K2FeS2O6 in C2/m / DFT-r2SCAN / net magnetic moment μ 0.00 μB per atom
SrPbRu2O6 in Imm2 / DFT-HSE06 / net magnetic moment μ 0.40 μB per atom
La3FeAl2O9 in Cmmm / DFT (LDA) / net magnetic moment μ 0.09 μB per atom
GdPtHgMg in F-43m, at 1.5 GPa / DFT-PBEsol / net magnetic moment μ 1.78 μB per atom
A-neodymium oxide, (0001)-plane biaxial strain: +1% / DFT-PBEsol / net magnetic moment μ 1.20 μB per atom
BaCaRu2O6 in P4/mmm, at the lattice parameters of BaCaZr2O6 / DFT-PBE / net magnetic moment μ 0.48 μB per atom
Sr2IrNiO6 in I4/m, at p = 4 GPa / DFT-PBE / net magnetic moment μ 0.49 μB per atom
HfZrVSe6, 2D slab, ε_biax = +1% in plane / PW91 / net magnetic moment μ 0.22 μB per atom
TiNb3Co4 in P4/mmm, (001)-plane biaxial strain: +2% / DFT-PBE / net magnetic moment μ 0.73 μB per atom
LiLaVAs2 in Pmmm, spins alternating (010) planes / WC / net magnetic moment μ 0.00 μB per atom
RhCo in R-3m / DFT (LDA) / net magnetic moment μ 0.68 μB per atom
Fe2CoPd in Pmmm / DFT-PBEsol / net magnetic moment μ 1.86 μB per atom